formula	symmetry	system	theory	result
Pu2Ir3Rh3B4	P6/mmm, no. 191	neutral Ir_Rh, 24-atom simulation cell	HSE06	DOS near EF (about ±0.4 eV) 0.219 states/eV per atom; spin polarization ratio near the Fermi energy 24.15 %; net μ_spin per cell 21.5 μB; maximum spin magnetic moment on a single atom 5.104 μB
LaSc2NO2	P-3m1, no. 164	-	HSE12s	DOS near EF (about ±0.4 eV) 0.171 states/eV per atom
BaMoO3	R-3m, no. 166	neutral V_Mo (site 1 of 2), 30-atom simulation cell	AM05	DOS near EF (about ±0.4 eV) 0.404 states/eV per atom; spin polarization ratio near the Fermi energy 16.62 %; maximum spin magnetic moment on a single atom 0.624 μB
BaHg2AlGe	C2, no. 5	-	SG4	DOS near EF (about ±0.4 eV) 0.334 states/eV per atom
Ni2Cu3Al3	P-62m, no. 189	Ga_Al, substitution level 1/9	PBEsol	DOS near EF (about ±0.4 eV) 0.296 states/eV per atom
Ti2NbSi6	C222, no. 21	Bi_Si (14-fold site), substitution level 1/24	HSEsol	DOS near EF (about ±0.4 eV) 0.234 states/eV per atom
LaZnAl	Pnma, no. 62	-	LDA	DOS near EF (about ±0.4 eV) 0.586 states/eV per atom
ZrTa4C5	I4/mmm, no. 139	neutral V_Zr, 50-atom simulation cell	PBEsol	DOS near EF (about ±0.4 eV) 0.288 states/eV per atom
Sr2Mg4SnGe3	P-4m2	neutral Mg vacancy (site 3 of 3), 30-atom cell	PBEsol	DOS near EF (about ±0.4 eV) 0.305 states/eV per atom
Nb3SnS6	P6322, no. 182	-	r2SCAN	DOS near EF (about ±0.4 eV) 0.327 states/eV per atom
ordered Sr0.25Ca0.75Zn2	Cm, no. 8	neutral N_i, 36-atom simulation cell	BEEF-vdW	DOS near EF (about ±0.4 eV) 0.506 states/eV per atom
FeAg3C6N6	P-31m, no. 162	-	PBEsol	DOS near EF (about ±0.4 eV) 0.393 states/eV per atom; spin polarization ratio near the Fermi energy -50.38 %; maximum spin magnetic moment on a single atom 0.667 μB
Ca6Mg5Al	Immm, no. 71	-	MVS	DOS near EF (about ±0.4 eV) 0.611 states/eV per atom
In3N2P	Cmc21, no. 36	-	OFR2	DOS near EF (about ±0.4 eV) 0.062 states/eV per atom
PtNiCuAl3	P3m1, no. 156	Cd_Cu, substitution level 1/6	r2SCAN	DOS near EF (about ±0.4 eV) 0.260 states/eV per atom
TaMo3S4Se4	Pm, no. 6	-	rVV10	DOS near EF (about ±0.4 eV) 0.334 states/eV per atom
LiPd2	Fd-3m	-	AM05	DOS near EF (about ±0.4 eV) 0.464 states/eV per atom
Sc8SnSb5	I-4, no. 82	As_Sb (site 1 of 2), substitution level 1/10	PBEsol	DOS near EF (about ±0.4 eV) 0.904 states/eV per atom
HfNi6Ga6	C2/m, no. 12	-	PBEsol	DOS near EF (about ±0.4 eV) 0.595 states/eV per atom
HfZrZn2Ga4	I4/mmm, no. 139	-	r2SCAN	DOS near EF (about ±0.4 eV) 0.243 states/eV per atom; Voigt–Reuss–Hill shear modulus 72.94 GPa; Hill Young's modulus EH 180.9 GPa; Poisson's ratio (Voigt–Reuss–Hill average) 0.240; polycrystalline P-wave velocity 4.975 km s⁻¹; polycrystalline shear wave velocity 2.910 km s⁻¹
Pd2BiTe3	P-3m1, no. 164	P_Te, substitution level 1/18	r2SCAN	DOS near EF (about ±0.4 eV) 0.459 states/eV per atom
PdNiGe	P4/nmm	neutral Pd-on-Ni antisite, 24-atom cell	HSE03	DOS near EF (about ±0.4 eV) 0.154 states/eV per atom
BaSr3Pt4In8	Cm	-	PBEsol	DOS near EF (about ±0.4 eV) 0.422 states/eV per atom; E_mix (ref. BaPtIn2 and SrPtIn2, both Cmcm) 3.457 meV/atom
HfCoSi	Pnma, no. 62	-	HISS	DOS near EF (about ±0.4 eV) 0.477 states/eV per atom
Zr2Ti3CrN6	P-1, no. 2	Hf_Zr, substitution level 1/4	PBEsol	DOS near EF (about ±0.4 eV) 0.410 states/eV per atom; spin polarization ratio near the Fermi energy -2.08 %; net μ_spin per cell 3.101 μB; maximum spin magnetic moment on a single atom 1.760 μB
Pt3Ag	C2/m	-	SG4	DOS near EF (about ±0.4 eV) 1.116 states/eV per atom
BaIrSO	P21/m, no. 11	-	LAK	DOS near EF (about ±0.4 eV) 0.355 states/eV per atom
BaAl2Sn2	P4/nmm, no. 129	-	HSE06	DOS near EF (about ±0.4 eV) 0.296 states/eV per atom
Ca3La2	R-3m, no. 166	neutral V_Ca (next to 9 Ca and 3 La), 35-atom simulation cell	PBEsol	DOS near EF (about ±0.4 eV) 1.407 states/eV per atom
Zr4NbGa3	I4/mcm	Ta substituting for Zr, 12.5% Ta	r²SCAN+SOC	DOS near EF (about ±0.4 eV) 0.847 states/eV per atom
Mg3Pb4S7	R-3m	neutral Pb vacancy (site 2 of 2), 42-atom cell	PBEsol	DOS near EF (about ±0.4 eV) 0.218 states/eV per atom
VB2	P-3m1	Te substituting for B, 1 in 36	PBEsol	DOS near EF (about ±0.4 eV) 0.465 states/eV per atom